According to DFT (PBE), the (0001) surface of hcp Sc (P63/mmc) (10.2 Å film) has a near-Fermi-level density of states (DOS, window half-width ≈ 0.2 eV) of 2.648 states/eV per atom.
At the DFT (r2SCAN) level, a (100)-oriented surface of D022 VPt3 (d_slab = 3.8 Å) shows a near-Fermi-level density of states (DOS, window half-width ≈ 0.2 eV) of 0.959 states/eV per atom, a spin polarization near the Fermi level of 38.05 % and a maximum spin magnetic moment on a single atom of 1.162 Bohr magnetons.
According to DFT (PBEsol), a (010)-oriented surface of Ta3CN2 (Amm2) (d_slab = 13.7 Å) has a near-Fermi-level density of states (DOS, window half-width ≈ 0.2 eV) of 0.379 states/eV per atom.
According to DFT (PBEsol), the (100) surface of TiWO4 (I-4m2) (7.8 Å film) has a near-Fermi-level density of states (DOS, window half-width ≈ 0.2 eV) of 0.131 states/eV per atom.
According to DFT (PBEsol), a (101)-oriented surface of CoPtSi4 (cobalt platinum silicide) (P4/mmm) (d_slab = 6.4 Å) has a near-Fermi-level density of states (DOS, window half-width ≈ 0.2 eV) of 0.209 states/eV per atom.
At the DFT (PBE) level, ordered Hf0.5Zr0.5Se2 (R-3m) shows a near-Fermi-level density of states (DOS, window half-width ≈ 0.2 eV) of 0.334 states/eV per atom.
According to DFT (PBEsol), the (110) surface of Fe2CoPd (P4/mmm) (3.8 Å film) has a near-Fermi-level density of states (DOS, window half-width ≈ 0.2 eV) of 0.922 states/eV per atom and a maximum spin magnetic moment on a single atom of 2.886 Bohr magnetons.
According to DFT (r2SCAN), a (10-10)-oriented surface of CsTaTe3 (cesium tantalum telluride) (P63/mmc) (d_slab = 20.7 Å) has a near-Fermi-level density of states (DOS, window half-width ≈ 0.2 eV) of 0.345 states/eV per atom.